Simulation summary

BaRhPdSb2, (100) film, about 9 Å thick (on the ordered crystal's own axes), with Ni for the outermost Rh by LDA (remark: doubtful) => density of electronic states g(E) within roughly 0.2 eV on either side of the Fermi level 0.616 states/eV per atom
(100) Ag7Cu surface in Cmmm, 11.7 Å thick by r2SCAN => density of electronic states g(E) within roughly 0.2 eV on either side of the Fermi level 0.250 states/eV per atom